First-principles data

| Formula | Space group | Case | Functional | HSE06 mean hole effective mass without spin-orbit coupling [m₀] |
|---|---|---|---|---|
| ZrOTe | P4/nmm | carriers: holes | HSE06 without spin-orbit coupling, averaged at 300 K, over all directions | 0.43 |